First-principles data

InGaZnO4 with an amorphous structure, O atom (bonded to 2 In and 1 Ga; 3.15 Å from the defect) at an O vacancy (charge 0; the missing O was bonded to 2 In and 1 Ga; nearest metals In at 1.4 Å, Ga at 1.7 Å, In at 2.2 Å, Ga at 3.7 Å and Ga at 3.7 Å) by r2SCAN (remark: such values missed their lab check; a learned potential made the glass) → electric quadrupole coupling constant C_Q of the O-17 nucleus 2.49 MHz, quadrupole asymmetry parameter η 0.14